Calculated properties

At the LAK on r²SCAN geometries level, an In atom (neighbours O at 2.04, 2.15, 2.22 and 2.35 Å; H at 1.72 Å; nearest metal Ga at 3.29 Å; 1.72 Å from the defect) at interstitial H (charge -1; as H on metal; nearest metals In at 1.7 Å, Zn at 2.7 Å, In at 2.7 Å, Zn at 3.9 Å and Ga at 3.9 Å) in low-density amorphous structure of InGaZnO₄ at 5.53 grams per cubic centimetre (remark: such values missed their lab check, which had only other elements; a learned potential made the glass; usually not the lowest form at this charge; includes a lasting rearrangement of the glass) shows a ¹¹⁵In NMR quadrupolar coupling parameter C_Q of -477 MHz and an asymmetry η_Q of the quadrupole coupling tensor of 0.10.